DFT results

Compound & Space group & Case & Theory & Remark & Result \\
\hline
C2H4S2 & Pna21 & +1.5% shear strain between [010] and [100] & DFT-LDA & doubtful: the cell may not be fully relaxed & calculated lowest direct bandgap 2.024 eV \\
MgSnZnSe$_{3}$ & P3m1 & - & rMS-RPBEl & - & electronic DOS in a window of about ±0.2 eV centered on the Fermi energy 0.034 states/eV per atom \\
NiGe & C2/m & - & r²SCAN+rVV10 & - & electronic DOS in a window of about ±0.2 eV centered on the Fermi energy 0.358 states/eV per atom \\
WPd$_{3}$Cu$_{2}$ & P4/mmm & +2% (001) biaxial strain, out-of-plane dimension fixed & GGA-PBEsol & - & electronic DOS in a window of about ±0.2 eV centered on the Fermi energy 0.578 states/eV per atom; energy difference ΔE with respect to the unstrained lattice 14.80 meV atom⁻¹; avg. in-plane stress (+ = tension) 8.177 GPa \\
VPt$_{3}$ & I4/mmm & in the unit cell of VAg$_{3}$ & DFT-LDA & - & atomic orbital magnetic moment (most magnetic element) 0.055 μB \\
C$_{4}$H$_{3}$OsO$_{4}$P & Cc & in the unit cell of C$_{4}$H$_{3}$FeO$_{4}$P & GGA-PBEsol & - & calculated lowest direct bandgap 3.050 eV \\
ZrSnSSe3 & Cm & +1.6% biaxial strain in the (100) plane & v2-sregTM & - & calculated electronic band gap 0.00 eV \\
BiSeO & I4/mmm & - & GGA-PBEsol & doubtful: the gap is so narrow that the bands may be inverted & CBM effective mass 0.25 m_0 \\
ZrNbZn$_{6}$ & Amm2 & - & r²SCAN & - & average volume per atom 15.6 A^3/atom \\
rhombohedral BiInNa$_{2}$I$_{6}$ & R3 & -1% biaxial strain in the (0001) plane & HSE & - & strain perpendicular to the (0001) plane 1.116 % \\
ordered ZrNbTa$_{2}$Si$_{0.5}$Ge$_{1.5}$ & I4mm & uniaxial strain ε = +0.8% along [001] & r²SCAN & - & average volume per atom 17.9 A^3/atom \\
Sc4In3N7 & I4/mmm & at 6 GPa & GGA-PBEsol & - & photon energy at which the absorption coefficient reaches 10 μm⁻¹ 2.616 eV; R at 589 nm 29.82 %; n(589 nm) 3.361; Im(ñ) at 589 nm 0.372; n(193 nm) 2.547; Im(ñ) at 193 nm 1.606 \\